First-principles data

CaYSi2Te6 (space group #4) / r2SCAN+rVV10 / enthalpy of formation -0.78 eV per atom
Li5Ga4Al11O10N10 (space group #26) / hybrid DFT (HSE06) / enthalpy of formation -1.96 eV per atom
CsRbPdGe2 (space group #2) / r2SCAN+rVV10 / mean atomic volume 31.2 Å3/atom
LiSr4BiTe3 (space group #164) / hybrid DFT (HSE06) / calculated VBM–CBM gap 1.25 eV